Q: What does PBEsol on HSE06 geometries give for C on Si's site next to interstitial C in 4H-SiC [P63mc] (4H polytype, charge -1, spin 1/2, on the quasi-cubic site of Si, about Cs symmetry, nucleus: Si with 4 C at 1.83 to 1.89 Å, 2.67 Å from the atom with the most spin, mean of 2 alike) (remark: the isotropic part lacks core polarization)?
A: The isotropic ²⁹Si hyperfine coupling a is -51.1 MHz and the axial ²⁹Si hyperfine coupling b (A∥ = a + 2b) is -3.76 MHz.

Q: What does DFT-HSE06 give for Cu on Ga's site next to N on As's site in zinc-blende GaAs [F-43m] (in its lowest form at each charge) (remark: the spin is unsure)?
A: The change in formation energy at a hydrostatic volume change of -1.5% (charge 0) is -234 meV, the change in formation energy at a hydrostatic volume change of +1.5% (charge 0) is 222 meV, the change in formation energy at -2% biaxial strain in the (001) plane in the most favourable orientation (charge 0) is -403 meV, the change in formation energy at -1% strain under uniaxial stress along [110] in the most favourable orientation (charge 0) is -122 meV and the change in formation energy at +1% strain under uniaxial stress along [110] in the most favourable orientation (charge 0) is 50 meV.

Task: estimate the RPBE result for Ag_Al at the Σ5 (310)[001] STGB in L1₂ Al₃Sc (A = 1.06 nm² per solute) (remark: not checked against measurements).
Answer: segregation energy from a substitutional site in bulk Al3Sc (negative if bound) (most stable site) -0.43 eV

Q: What does HSE06 (relaxed in HSE06) + transition-state theory with r2SCAN prefactors give for H_i defect in amorphous In-Ti oxide, cation ratio In:Ti = 5:1 (averaged over sites) (remark: a learned potential made the glass; not checked against measurements; only 5 of 18 sites gave a value)?
A: The log10 of the lowest-barrier hop's rate per second (charge -1, from H on metal to a hydroxyl, at 100 °C) is 3.1, the log10 of the lowest-barrier hop's rate per second (charge -1, from H on metal to a hydroxyl, at 250 °C) is 6.0 and the log10 of the lowest-barrier hop's rate per second (charge -1, from H on metal to a hydroxyl, at 400 °C) is 7.7.

Q: What does r2SCAN-D4/SMD//B3LYP-D4 with no outer waters and a literature proton hydration energy give for the reaction [Fe(C₂H₇NO)(H₂O)₄]²⁺ ⇌ [Fe(C₂H₇NO)(OH)(H₂O)₂]⁺ + H₂O + H⁺ in aqueous solution (ligand, in any protonation state: ethanolamine) (remark: the same calculation in ωB97M-V/SMD missed its lab check; the method's mean absolute error on like measurements is 4.0 log units)?
A: The pKa at 25 °C is 8.0.

Task: estimate the HISS result for a defect pair of Sb on a lattice site and Te on a lattice site (Sb_{Si}–Te_{Si}) in diamond cubic elemental silicon (spin state with total moment 0 μB for defect charge +1 and 1 μB for defect charge 0) (remark: it has rearranged away from the named sites; depends on the cell's size; such values missed their lab check).
Answer: emission width at 0 K (hole capture at charge 0) 0.07 eV

Task: estimate the HSE06 ΔSCF on r2SCAN+rVV10 geometries result for an Al atom (bonded to H and 2 C, and to 2 O of the surface) of intact adsorbed AlHMe2 on hydroxylated monoclinic HfO₂ (1̄11) facet with 2.3 terminal OH and 2.3 μ-OH groups per nm² (surface coverage 0.76 nm⁻²) (remark: its lab check passed, but had no case like this; its calibration, in a metal, may not carry over; a bond of the surface opens).
Answer: core-level Al 2p3/2 binding energy (from the vacuum level of the adsorbate-free surface, calibrated to one measured line) 78.13 eV

Task: estimate the LAK ΔSCF on r2SCAN geometries result for an O atom (neighbours Ga at 1.81 Å (which has 4 O), Zn at 1.94 Å (3 O), In at 2.09 Å (5 O); 2.86 Å from the defect) at an O vacancy (charge 0; the missing O was bonded to 1 Ga and 3 Zn; nearest metals Zn at 1.6 Å, Ga at 1.7 Å, Zn at 2.3 Å, Zn at 2.5 Å and In at 3.2 Å) in amorphous In-Ga-Zn-O (In:Ga:Zn = 3:2:1) (remark: not checked against measurements; a learned potential made the glass).
Answer: core-level O 1s binding-energy shift (relative to its element's mean in the defect-free film) 0.12 eV

Q: What does DFT-r2SCAN give for an O atom (bonded to 1 In and 2 Ga; 3.91 Å from the defect) at interstitial H (charge -1; as H on metal; nearest metals Ga at 1.6 Å, In at 2.1 Å, In at 2.6 Å, In at 3.2 Å and In at 3.5 Å) in a-In-Ga-O (cation ratio In:Ga = 2:1) (remark: such values missed their lab check; a learned potential made the glass; usually not the lowest form at this charge)?
A: The quadrupole coupling C_Q of ¹⁷O is 3.72 MHz and the field-gradient asymmetry η is 0.35.

Q: What does transition-state theory with Eckart tunneling on ωB97M-V//ωB97X-D3(BJ) give for InCp + PH₃ → In(PH₂) + CpH (gas phase) (remark: this method missed its lab check on rates)?
A: The log10 of the rate constant in cm³ molecule⁻¹ s⁻¹ (100 °C, high-pressure limit) is -32.8, the log10 of the rate constant in cm³ molecule⁻¹ s⁻¹ (200 °C, high-pressure limit) is -28.7, the log10 of the rate constant in cm³ molecule⁻¹ s⁻¹ (300 °C, high-pressure limit) is -25.9 and the log10 of the rate constant in cm³ molecule⁻¹ s⁻¹ (400 °C, high-pressure limit) is -23.9.

Task: estimate the r2SCAN+rVV10//rev-vdW-DF2 result for the reaction CO* → C* + O* on Ru/Si-terminated CsCl-type RuSi(110) precovered with 6.2 CO per nm² (0.97 nm² cell) (remark: not checked against measurements).
Answer: reaction energy (each species adsorbed separately) 0.15 eV

Q: What does r2SCAN with a full core hole give for an O atom (neighbours Ga at 1.94 Å (which has 5 O), In at 2.20 Å (6 O), In at 2.22 Å (5 O), In at 2.46 Å (5 O); 1.55 Å from the defect) at an O vacancy (charge 0; the missing O was bonded to 2 In and 1 Ga; nearest metals Ga at 1.6 Å, In at 1.7 Å, In at 2.7 Å, In at 2.9 Å and Ga at 3.4 Å) in amorphous In-Ga oxide (In:Ga = 1:2) (1 eV broadening, energy scale calibrated to ZnO's measured peak) (remark: not checked against measurements; a learned potential made the glass)?
A: The peak cross-section of the O K-edge absorption (1st of 4 peaks) is 0.65 Mb, the peak cross-section of the O K-edge absorption (2nd of 4 peaks) is 0.82 Mb, the peak cross-section of the O K-edge absorption (3rd of 4 peaks) is 0.65 Mb and the peak cross-section of the O K-edge absorption (4th of 4 peaks) is 0.48 Mb.